DFT results

Formula & Space group & Case & Theory & Remark & Result \\
\hline
Ti-Co-Al compound Ti2CoAl2 & #107 & - & HSE06 & - & DOS near E_F (about ±0.4 eV) 0.449 states/eV per atom \\
Ta-Pd compound TaPd2 & #63 & - & r²SCAN & doubtful & DOS near E_F (about ±0.4 eV) 0.469 states/eV per atom; Hill-averaged shear modulus G_H 65.90 GPa; Hill-averaged Young's modulus 180.1 GPa; highest Γ-point phonon frequency of the simulation cell 220.4 cm^-1; isotropic Poisson ratio (VRH) 0.367; longitudinal sound velocity v_l (polycrystalline) 4.763 km s⁻¹ \\
WB (tungsten monoboride) & #11 & - & LDA & - & DOS near E_F (about ±0.4 eV) 0.380 states/eV per atom \\
W3Zn2CdAl6 & Fmmm & - & WC & - & DOS near E_F (about ±0.4 eV) 0.137 states/eV per atom \\
Ti8PbGe3 (titanium lead germanide) & #44 & at a pressure of 7.5 GPa & TM & - & DOS near E_F (about ±0.4 eV) 0.754 states/eV per atom \\
NiCoS2 (nickel cobalt sulfide) & #115 & uniaxially strained by +0.5% along [100] & r2SCAN+rVV10 & - & DOS near E_F (about ±0.4 eV) 0.670 states/eV per atom; largest atomic spin magnetic moment 1.862 Bohr magnetons; strain-induced change in total energy 0.171 meV per atom; axial stress under uniaxial loading (tensile positive) 0.604 GPa \\
TiNiB4 (titanium nickel boride) & #65 & - & WC & - & DOS near E_F (about ±0.4 eV) 0.312 states/eV per atom \\
Ba6NaCd2In3 & Immm & - & HISS & - & DOS near E_F (about ±0.4 eV) 0.676 states/eV per atom \\
BaSr2FeO5 (barium strontium iron oxide) & #71 & - & OFR2 & - & DOS near E_F (about ±0.4 eV) 0.287 states/eV per atom; spin polarization ratio near the Fermi energy -68.69 % \\
HfZr3H8 & I4/mmm & - & LAK & - & DOS near E_F (about ±0.4 eV) 0.205 states/eV per atom \\
Mg2Y6Ga3Si (magnesium yttrium gallium silicide) & #107 & biaxial ε_∥ = -1.6%, (001) plane & r²SCAN & - & DOS near E_F (about ±0.4 eV) 0.588 states/eV per atom; strain-induced change in total energy 3.014 meV per atom; ⟨σ_∥⟩ (tension positive) -1.082 GPa \\
Nb-V compound NbV2 & #227 & - & LDA & - & DOS near E_F (about ±0.4 eV) 1.322 states/eV per atom \\
NbTaSi & I4/mmm & - & r²SCAN & - & DOS near E_F (about ±0.4 eV) 0.494 states/eV per atom; highest Γ-point phonon frequency of the simulation cell 391.2 cm^-1 \\
In3SbS2 & #69 & - & WC & - & DOS near E_F (about ±0.4 eV) 0.320 states/eV per atom \\
Ni-Pd-Bi compound NiPd4Bi & #12 & - & r²SCAN & - & DOS near E_F (about ±0.4 eV) 0.939 states/eV per atom; highest Γ-point phonon frequency of the simulation cell 201.8 cm^-1 \\
AgSO4 & P-1 & - & revTPSS & - & DOS near E_F (about ±0.4 eV) 0.317 states/eV per atom \\
AlB2-type molybdenum diboride & - & - & HSE06 & - & DOS near E_F (about ±0.4 eV) 0.395 states/eV per atom \\
KAg4NBr2 & #166 & - & HSE06 & - & DOS near E_F (about ±0.4 eV) 0.088 states/eV per atom \\
Ta-V-Co compound Ta2VCo & #71 & - & PBEsol & - & DOS near E_F (about ±0.4 eV) 0.965 states/eV per atom; spin polarization ratio near the Fermi energy 8.19 %; highest Γ-point phonon frequency of the simulation cell 281.2 cm^-1; largest atomic spin magnetic moment 0.416 Bohr magnetons \\
InAl6Sb3As4 & #12 & at a pressure of 4 GPa & LDA & - & DOS near E_F (about ±0.4 eV) 0.348 states/eV per atom \\
FeCo2GaC (iron cobalt gallium carbide) & #123 & - & r2SCAN+rVV10 & - & DOS near E_F (about ±0.4 eV) 0.581 states/eV per atom; spin polarization ratio near the Fermi energy -33.73 %; largest atomic spin magnetic moment 2.155 Bohr magnetons \\
HfTi4S4Se6 & #156 & ε = -3.6% along [1-100], all other strain components zero & HSE06+D3(BJ) & - & DOS near E_F (about ±0.4 eV) 0.172 states/eV per atom; strain-induced change in total energy 12.63 meV per atom; axial stress under uniaxial loading (tensile positive) -5.603 GPa \\
Hf2PbAs3 (hafnium lead arsenide) & #115 & - & HISS & - & DOS near E_F (about ±0.4 eV) 0.346 states/eV per atom \\
Ca-Ag-Au compound Ca8AgAu3 & #89 & - & PBEsol & doubtful & DOS near E_F (about ±0.4 eV) 0.745 states/eV per atom \\
Ca-Pt-Au-Al compound Ca2Pt3Au3Al4 & #65 & - & r²SCAN & doubtful & DOS near E_F (about ±0.4 eV) 0.421 states/eV per atom \\
L10 IrMn & P4/mmm & +2.25% uniaxial strain along [001], other dimensions held & HSE06 & - & DOS near E_F (about ±0.4 eV) 0.676 states/eV per atom; spin polarization ratio near the Fermi energy -25.05 %; largest atomic spin magnetic moment 4.267 Bohr magnetons \\
LaYIr2Al & C2 & - & v2-sregTM & - & DOS near E_F (about ±0.4 eV) 0.609 states/eV per atom \\
Sc3NbO (scandium niobium oxide) & #221 & - & r2SCAN+rVV10 & - & DOS near E_F (about ±0.4 eV) 1.034 states/eV per atom \\
CoRhAs2 (cobalt rhodium arsenide) & #31 & - & HISS+SOC & - & DOS near E_F (about ±0.4 eV) 0.305 states/eV per atom; RhAs–CoAs mixing energy (Pnma endmembers as reference) 46.33 meV per atom \\
TaNb3Ni2 & Amm2 & - & HSE06 & - & DOS near E_F (about ±0.4 eV) 0.636 states/eV per atom; highest Γ-point phonon frequency of the simulation cell 257.1 cm^-1; Ta2Ni–Nb2Ni mixing energy (Fmmm endmembers as reference) -0.835 meV per atom \\
VPd2Ag & Fmmm & - & PBEsol & - & DOS near E_F (about ±0.4 eV) 0.793 states/eV per atom; Hill-averaged shear modulus G_H 74.98 GPa; Hill-averaged Young's modulus 197.3 GPa; highest Γ-point phonon frequency of the simulation cell 236.2 cm^-1; largest atomic spin magnetic moment 1.553 Bohr magnetons; isotropic Poisson ratio (VRH) 0.316 \\
Hf2PdTe6 (hafnium palladium telluride) & #148 & - & PBEsol & - & DOS near E_F (about ±0.4 eV) 0.525 states/eV per atom; Hill-averaged shear modulus G_H 10.06 GPa; Hill-averaged Young's modulus 26.23 GPa; highest Γ-point phonon frequency of the simulation cell 179.5 cm^-1; isotropic Poisson ratio (VRH) 0.303; longitudinal sound velocity v_l (polycrystalline) 2.106 km s⁻¹ \\